Relaxed structures from a DFT study of N on As's site at the As core of the 30° Shockley partial in GaAs (F-43m)

They can include metastable forms and reference structures, such as a clean host or a free molecule. Learned potentials proposed many of the starting structures, and made any amorphous part.

The defect in the dipole's cell (As287Ga288N), relaxed in r2SCAN:
576
Lattice="21.4436 -19.6645 0.9696 20.3312 19.6645 -0.8532 0 0 16.0337" pbc="T T T"
As 12.498 9.407 -0.36
Ga 28.721 10.23 -0.288
As 17.188 6.126 -0.184
As 24.149 6.123 -0.152
Ga 19.511 6.937 -0.153
Ga 26.455 6.939 -0.207
As 19.486 9.39 -0.164
As 26.426 9.393 -0.21
Ga 14.831 10.215 -0.233
Ga 21.804 10.204 -0.159
As 14.858 12.676 -0.206
Ga 24.115 13.475 -0.151
Ga 17.251 3.676 -0.121
Ga 24.214 3.669 -0.099
As 21.806 12.658 -0.123
Ga 17.19 13.488 -0.133
As 24.124 15.924 -0.071
Ga 22.015 0.396 0.043
As 17.257 15.944 -0.047
Ga 19.589 16.777 -0.022
As 12.921 -0.496 0.116
Ga 26.859 -2.86 0.236
Ga 12.996 -2.943 0.298
As 29.295 -6.939 0.402
Ga 10.71 -6.27 0.442
As 10.745 -3.846 0.445
As 31.644 -3.585 0.395
Ga 31.624 -6.068 0.496
As 8.39 -6.999 0.599
Ga 6.077 -2.907 0.733
As 6.185 -0.444 0.784
Ga 34.002 -2.805 0.861
Ga 3.942 0.441 0.923
As 41.24 -0.424 1.093
Ga 38.947 0.412 1.158
As 4.244 2.877 1.199
As 34.168 -0.362 1.279
Ga 6.621 3.635 1.256
As 6.652 6.107 1.362
As 9.577 -0.61 1.45
Ga 34.49 3.753 1.504
As 34.524 6.197 1.535
Ga 8.983 6.927 1.563
Ga 11.33 10.252 1.618
As 11.433 2.817 1.686
As 32.191 2.997 1.674
As 13.691 6.133 1.724
Ga 29.907 7.001 1.671
As 29.889 9.442 1.693
Ga 13.742 3.678 1.806
Ga 27.677 3.679 1.849
As 27.62 6.137 1.789
Ga 16.018 6.946 1.807
As 16.002 9.402 1.785
As 22.96 9.388 1.842
Ga 18.328 10.213 1.839
Ga 25.27 10.204 1.804
As 25.265 12.656 1.835
As 18.421 2.853 1.908
As 25.379 2.855 1.909
Ga 20.737 3.666 1.918
As 20.675 6.119 1.861
Ga 22.989 6.934 1.852
As 18.343 12.67 1.874
Ga 20.663 13.487 1.893
As 23.211 -0.423 2.045
As 30.043 -0.407 1.955
Ga 11.734 0.391 2.019
Ga 25.514 0.401 2.008
As 20.712 15.944 1.978
Ga 23.027 16.775 1.961
As 16.229 -0.418 2.085
Ga 18.54 0.403 2.055
As 18.737 -16.788 2.207
Ga 21.051 -15.96 2.174
As 21.038 -3.687 2.188
Ga 16.404 -2.869 2.212
Ga 23.352 -2.874 2.19
As 21.11 -13.504 2.251
Ga 16.498 -12.667 2.311
Ga 23.431 -12.69 2.26
As 16.5 -10.217 2.334
As 23.452 -10.232 2.289
Ga 18.81 -9.406 2.29
Ga 25.778 -9.422 2.333
As 18.787 -6.953 2.273
As 25.769 -6.964 2.307
Ga 21.099 -6.14 2.256
As 14.118 -3.712 2.316
As 28.052 -3.68 2.285
Ga 30.373 -2.821 2.321
Ga 14.153 -6.161 2.352
Ga 28.093 -6.137 2.379
Ga 9.547 -2.96 2.358
Ga 32.172 0.656 2.377
As 30.45 -10.261 2.487
Ga 11.867 -9.414 2.458
As 11.845 -6.963 2.476
As 32.795 -6.935 2.536
Ga 7.235 -6.192 2.618
As 7.255 -3.749 2.668
Ga 7.497 0.4 2.666
Ga 35.137 -6.149 2.757
As 35.194 -3.691 2.842
Ga 37.551 -2.888 2.936
As 2.875 -0.426 2.948
Ga 0.581 0.417 3.023
As 37.798 -0.434 3.144
Ga 35.514 0.372 3.243
As 7.82 2.8 3.264
As 35.619 2.863 3.46
Ga 10.183 3.582 3.619
As 10.168 6.068 3.598
Ga 33.374 7.003 3.558
Ga 31.083 3.849 3.689
As 31.048 6.265 3.679
Ga 12.495 6.932 3.703
As 12.496 9.406 3.651
Ga 28.734 10.226 3.718
As 14.921 2.856 3.849
As 28.839 2.862 3.841
As 17.188 6.124 3.827
Ga 26.462 6.947 3.799
As 19.49 9.392 3.845
As 26.43 9.399 3.798
Ga 14.829 10.222 3.777
As 14.85 12.685 3.806
As 21.91 2.85 3.933
Ga 17.248 3.669 3.896
Ga 24.214 3.668 3.908
As 24.155 6.122 3.854
Ga 19.51 6.937 3.859
Ga 21.807 10.209 3.851
As 21.819 12.666 3.885
Ga 17.182 13.49 3.882
Ga 24.132 13.487 3.857
As 24.186 15.946 3.929
Ga 22.043 0.399 4.036
Ga 28.911 0.381 3.979
As 17.238 15.946 3.974
Ga 19.567 16.776 3.995
As 19.743 -0.419 4.052
As 26.623 -0.423 4.057
Ga 15.014 0.409 4.064
As 22.198 -16.786 4.169
Ga 17.583 -15.962 4.23
Ga 24.529 -15.96 4.18
As 17.571 -3.688 4.216
As 24.528 -3.695 4.219
Ga 19.872 -2.87 4.183
As 12.675 -0.436 4.17
As 17.64 -13.502 4.299
As 24.592 -13.505 4.266
Ga 19.951 -12.684 4.264
Ga 26.928 -12.705 4.325
As 19.964 -10.227 4.292
As 26.957 -10.238 4.348
Ga 22.282 -9.414 4.289
As 15.322 -6.963 4.342
As 22.264 -6.958 4.271
Ga 17.626 -6.141 4.278
Ga 24.586 -6.149 4.295
Ga 12.924 -2.882 4.294
Ga 26.846 -2.868 4.253
As 13.041 -10.223 4.431
Ga 15.346 -9.41 4.352
As 29.3 -6.935 4.41
As 31.662 -3.582 4.4
Ga 29.287 -9.409 4.462
Ga 10.656 -6.113 4.473
Ga 31.632 -6.066 4.501
As 10.612 -3.625 4.476
As 8.38 -6.99 4.605
Ga 6.175 -2.901 4.722
As 6.454 -0.442 4.787
Ga 34.045 -2.842 4.854
Ga 4.119 0.409 4.922
Ga 32.259 0.652 4.862
As 41.175 -0.424 5.119
Ga 38.883 0.415 5.197
As 4.261 2.865 5.2
As 34.387 -0.427 5.275
Ga 6.608 3.665 5.26
As 6.655 6.128 5.364
Ga 34.511 3.763 5.485
As 34.529 6.207 5.545
As 32.229 2.979 5.638
Ga 8.992 6.927 5.562
Ga 11.33 10.257 5.627
As 11.388 2.788 5.726
As 13.678 6.116 5.738
Ga 29.9 7.008 5.709
As 29.886 9.445 5.714
Ga 13.723 3.653 5.822
Ga 27.666 3.682 5.828
As 27.614 6.139 5.798
Ga 16.009 6.937 5.815
As 15.999 9.396 5.792
Ga 18.326 10.208 5.846
Ga 25.268 10.196 5.814
As 25.257 12.646 5.85
As 30.243 -0.35 5.948
As 18.431 2.855 5.917
As 25.369 2.853 5.919
Ga 20.743 3.668 5.927
As 20.678 6.12 5.869
Ga 22.991 6.932 5.858
As 22.959 9.385 5.851
As 18.346 12.665 5.879
Ga 20.666 13.486 5.897
As 16.273 -0.419 6.043
Ga 18.571 0.405 6.032
Ga 25.471 0.399 6.045
As 20.724 15.943 5.974
Ga 23.04 16.78 5.951
As 23.177 -0.426 6.072
As 18.724 -16.786 6.218
Ga 21.041 -15.958 6.184
As 21.032 -3.688 6.205
Ga 16.398 -2.869 6.205
Ga 23.345 -2.877 6.204
As 21.106 -13.502 6.259
Ga 16.503 -12.663 6.32
Ga 23.427 -12.681 6.269
As 23.453 -10.225 6.297
Ga 18.809 -9.404 6.303
Ga 25.782 -9.416 6.341
As 18.781 -6.95 6.289
As 25.778 -6.955 6.313
Ga 14.152 -6.155 6.344
Ga 21.095 -6.141 6.27
As 14.105 -3.702 6.281
As 28.075 -3.661 6.289
Ga 30.402 -2.784 6.319
Ga 11.616 0.385 6.271
As 16.499 -10.213 6.351
Ga 11.869 -9.427 6.438
As 11.851 -6.982 6.428
Ga 28.106 -6.123 6.386
As 30.454 -10.261 6.492
As 32.793 -6.931 6.548
Ga 7.226 -6.212 6.636
Ga 9.521 -3.002 6.625
As 7.225 -3.774 6.716
Ga 35.134 -6.145 6.778
As 35.181 -3.685 6.88
As 2.893 -0.419 6.904
Ga 7.355 0.434 6.936
Ga 37.534 -2.875 6.96
Ga 0.6 0.418 6.986
As 9.515 -0.612 7.246
As 37.726 -0.415 7.203
Ga 35.425 0.447 7.334
As 7.764 2.85 7.291
As 35.605 2.908 7.479
Ga 10.151 3.602 7.645
As 10.157 6.081 7.611
Ga 33.365 7.013 7.57
Ga 31.085 3.733 7.675
As 31.067 6.188 7.679
Ga 12.489 6.935 7.712
As 12.496 9.408 7.659
Ga 28.72 10.226 7.73
As 28.812 2.887 7.839
As 17.193 6.132 7.835
Ga 26.454 6.936 7.812
As 26.424 9.387 7.808
Ga 14.831 10.217 7.785
As 14.86 12.678 7.813
Ga 28.996 0.441 7.911
As 21.904 2.848 7.946
As 14.942 2.852 7.857
Ga 17.253 3.682 7.901
Ga 24.211 3.667 7.92
As 24.147 6.12 7.866
Ga 19.514 6.94 7.867
As 19.489 9.394 7.854
Ga 21.805 10.206 7.86
As 21.807 12.661 7.895
Ga 17.193 13.49 7.887
Ga 24.116 13.476 7.867
As 24.143 15.93 7.942
As 26.694 -0.411 8.031
As 17.262 15.946 7.972
Ga 19.596 16.779 8
As 19.698 -0.417 8.08
Ga 15.203 0.412 8.067
Ga 22.007 0.395 8.061
As 22.201 -16.786 8.169
Ga 17.587 -15.959 8.247
Ga 24.529 -15.96 8.179
As 17.546 -3.681 8.228
As 24.539 -3.69 8.225
Ga 19.853 -2.867 8.193
As 12.96 -0.453 8.163
As 17.642 -13.5 8.31
As 24.593 -13.505 8.267
Ga 19.954 -12.685 8.275
Ga 26.928 -12.702 8.334
As 19.97 -10.228 8.301
Ga 22.287 -9.414 8.3
As 22.271 -6.958 8.278
Ga 17.609 -6.135 8.29
Ga 24.594 -6.147 8.302
Ga 12.981 -2.913 8.307
Ga 26.858 -2.86 8.253
As 26.956 -10.237 8.358
Ga 15.33 -9.402 8.362
As 15.299 -6.949 8.355
As 29.297 -6.94 8.42
As 31.645 -3.585 8.412
As 13.015 -10.195 8.453
Ga 29.288 -9.415 8.47
Ga 10.727 -6.293 8.49
Ga 31.625 -6.068 8.514
As 10.752 -3.886 8.5
As 8.392 -7.006 8.613
Ga 6.105 -2.903 8.739
Ga 34.003 -2.805 8.878
As 6.151 -0.43 8.871
Ga 3.917 0.437 8.981
As 41.258 -0.423 9.123
Ga 38.96 0.41 9.181
As 4.225 2.88 9.218
As 34.169 -0.362 9.293
Ga 6.581 3.684 9.282
As 6.64 6.138 9.389
Ga 34.491 3.754 9.52
As 34.524 6.198 9.55
Ga 8.985 6.92 9.582
Ga 11.329 10.251 9.638
As 11.42 2.8 9.716
As 32.191 2.998 9.69
As 13.686 6.129 9.741
Ga 29.906 7.005 9.691
As 29.887 9.447 9.715
As 9.586 -0.619 9.761
Ga 13.729 3.672 9.818
As 27.62 6.139 9.808
Ga 16.013 6.944 9.823
As 16.001 9.401 9.804
Ga 25.27 10.203 9.821
As 18.42 2.854 9.931
As 25.379 2.855 9.927
Ga 20.735 3.667 9.939
Ga 27.677 3.68 9.867
As 20.675 6.12 9.88
Ga 22.988 6.934 9.871
As 22.96 9.387 9.86
Ga 18.327 10.214 9.856
As 18.346 12.67 9.893
As 25.265 12.653 9.852
Ga 20.667 13.489 9.912
As 30.042 -0.407 9.97
Ga 25.513 0.401 10.024
As 20.725 15.946 9.997
Ga 23.045 16.777 9.98
As 16.239 -0.414 10.143
As 23.21 -0.423 10.061
Ga 11.764 0.384 10.117
Ga 18.547 0.405 10.091
As 18.741 -16.789 10.226
Ga 21.055 -15.962 10.194
As 21.037 -3.687 10.204
Ga 16.393 -2.864 10.236
Ga 23.351 -2.875 10.207
As 21.113 -13.506 10.269
Ga 16.499 -12.666 10.327
Ga 23.435 -12.692 10.282
As 23.453 -10.235 10.308
Ga 18.81 -9.405 10.306
As 18.785 -6.952 10.288
As 25.77 -6.967 10.325
Ga 21.098 -6.14 10.272
As 14.099 -3.692 10.334
As 28.051 -3.681 10.301
Ga 30.373 -2.821 10.337
As 16.499 -10.216 10.35
Ga 25.781 -9.428 10.356
Ga 14.142 -6.144 10.375
Ga 28.094 -6.138 10.396
Ga 9.565 -2.991 10.444
Ga 32.172 0.656 10.39
As 30.452 -10.265 10.506
Ga 11.864 -9.406 10.497
As 11.839 -6.952 10.54
As 32.795 -6.936 10.554
Ga 7.234 -6.197 10.63
As 7.261 -3.758 10.684
Ga 35.137 -6.15 10.775
Ga 7.517 0.398 10.757
As 35.194 -3.691 10.86
Ga 37.552 -2.889 10.954
As 2.896 -0.426 11.018
Ga 0.595 0.415 11.067
As 37.798 -0.435 11.161
Ga 35.514 0.371 11.258
As 7.791 2.813 11.268
As 35.62 2.861 11.475
Ga 10.152 3.558 11.646
As 10.162 6.051 11.621
Ga 33.376 6.998 11.576
Ga 31.083 3.849 11.705
As 31.049 6.265 11.696
Ga 12.485 6.918 11.722
As 12.493 9.396 11.67
Ga 28.737 10.241 11.74
As 17.181 6.118 11.844
Ga 26.464 6.954 11.818
As 26.434 9.408 11.816
Ga 14.824 10.215 11.796
As 14.848 12.679 11.824
As 14.902 2.844 11.867
As 28.84 2.862 11.858
Ga 17.236 3.664 11.916
Ga 24.217 3.671 11.925
As 24.159 6.127 11.871
Ga 19.506 6.935 11.877
As 19.49 9.391 11.862
Ga 21.809 10.21 11.869
As 21.825 12.668 11.903
Ga 17.18 13.486 11.899
Ga 24.141 13.492 11.876
As 24.205 15.95 11.95
Ga 28.911 0.38 11.995
As 21.913 2.852 11.95
As 17.238 15.943 11.991
Ga 19.568 16.773 12.011
As 19.756 -0.42 12.076
As 26.623 -0.423 12.072
Ga 14.986 0.402 12.124
Ga 22.053 0.4 12.057
As 22.202 -16.787 12.194
Ga 17.584 -15.963 12.246
Ga 24.533 -15.964 12.208
As 17.571 -3.69 12.231
As 24.529 -3.696 12.235
Ga 19.873 -2.872 12.2
As 17.641 -13.503 12.314
As 24.594 -13.509 12.292
Ga 19.953 -12.685 12.28
As 19.965 -10.228 12.308
Ga 22.283 -9.415 12.307
As 22.265 -6.959 12.286
Ga 24.587 -6.151 12.312
Ga 17.627 -6.142 12.294
Ga 12.907 -2.852 12.316
Ga 26.847 -2.868 12.269
As 12.627 -0.417 12.298
Ga 26.931 -12.712 12.367
As 26.958 -10.244 12.377
Ga 15.347 -9.407 12.367
As 15.323 -6.96 12.355
As 29.299 -6.936 12.426
As 31.661 -3.583 12.416
As 13.045 -10.229 12.454
Ga 29.287 -9.411 12.48
Ga 10.643 -6.054 12.54
Ga 31.63 -6.067 12.518
As 8.382 -6.969 12.628
As 10.585 -3.541 12.601
Ga 6.199 -2.898 12.739
Ga 34.043 -2.843 12.87
As 6.565 -0.459 12.882
Ga 32.258 0.651 12.876
Ga 4.193 0.401 12.992
As 41.164 -0.427 13.141
Ga 38.875 0.416 13.216
As 4.28 2.86 13.227
As 34.384 -0.428 13.289
Ga 6.64 3.615 13.311
As 6.665 6.093 13.403
Ga 34.512 3.758 13.5
As 34.533 6.2 13.56
Ga 8.989 6.926 13.579
Ga 11.329 10.254 13.643
As 32.229 2.977 13.654
Ga 29.901 7.009 13.726
As 29.888 9.448 13.731
As 11.3 2.669 13.768
Ga 13.667 3.576 13.84
Ga 27.668 3.684 13.844
As 13.646 6.062 13.754
As 27.615 6.141 13.815
Ga 15.985 6.907 13.831
As 15.986 9.374 13.808
Ga 25.283 10.223 13.831
As 18.432 2.855 13.931
As 25.372 2.855 13.936
Ga 20.746 3.671 13.943
As 20.683 6.125 13.885
Ga 22.997 6.943 13.874
As 22.971 9.399 13.868
Ga 18.317 10.195 13.862
As 18.341 12.655 13.895
As 25.287 12.682 13.869
Ga 20.663 13.48 13.913
As 30.243 -0.35 13.963
As 20.721 15.938 13.989
Ga 23.039 16.773 13.964
As 16.286 -0.427 14.061
As 23.186 -0.426 14.09
Ga 18.581 0.406 14.051
Ga 25.477 0.4 14.063
As 18.724 -16.785 14.237
Ga 21.042 -15.958 14.204
As 21.036 -3.689 14.22
Ga 16.4 -2.879 14.223
Ga 23.348 -2.876 14.219
As 21.105 -13.502 14.278
Ga 16.504 -12.665 14.334
Ga 23.426 -12.682 14.29
As 23.453 -10.226 14.315
Ga 18.812 -9.405 14.318
As 18.785 -6.953 14.303
As 25.777 -6.955 14.332
Ga 21.098 -6.142 14.285
As 14.107 -3.705 14.291
As 28.075 -3.661 14.305
Ga 30.401 -2.784 14.335
As 16.503 -10.215 14.363
Ga 25.781 -9.416 14.363
As 11.859 -6.983 14.446
Ga 14.159 -6.153 14.36
Ga 28.105 -6.124 14.402
As 30.452 -10.263 14.509
Ga 11.87 -9.429 14.455
Ga 11.29 0.223 14.462
As 32.791 -6.934 14.564
Ga 7.265 -6.151 14.659
Ga 35.132 -6.147 14.794
As 7.271 -3.688 14.759
Ga 9.502 -2.653 14.779
As 35.178 -3.687 14.895
As 2.886 -0.425 14.915
Ga 37.531 -2.876 14.974
Ga 7.737 0.24 15.022
Ga 0.595 0.421 14.999
As 37.715 -0.416 15.217
Ga 35.417 0.447 15.35
As 7.84 2.742 15.322
N 9.508 -0.668 15.407
As 35.603 2.906 15.496
As 10.162 6.098 15.628
Ga 33.368 7.004 15.583
Ga 10.152 3.632 15.664
Ga 31.085 3.73 15.691
As 31.068 6.185 15.693
Ga 12.493 6.935 15.726
Ga 28.998 0.44 15.929
As 14.931 2.848 15.87
As 28.812 2.886 15.856
As 26.697 -0.411 16.049
Ga 15.169 0.415 16.042
As 21.908 2.849 15.961
As 19.709 -0.418 16.094
As 22.206 -16.785 16.188
Ga 24.539 -15.964 16.198
As 17.555 -3.687 16.241
As 24.54 -3.688 16.242
Ga 19.86 -2.869 16.208
Ga 17.584 -15.958 16.263
As 17.64 -13.5 16.326
As 24.595 -13.508 16.285
Ga 19.951 -12.683 16.292
As 19.969 -10.227 16.318
Ga 22.286 -9.412 16.317
As 22.271 -6.957 16.295
Ga 17.616 -6.14 16.306
Ga 24.593 -6.144 16.319
Ga 26.933 -12.712 16.355
As 26.957 -10.244 16.377
Ga 15.335 -9.408 16.376
As 15.309 -6.957 16.367
As 13.023 -10.207 16.461
Ga 29.286 -9.414 16.486
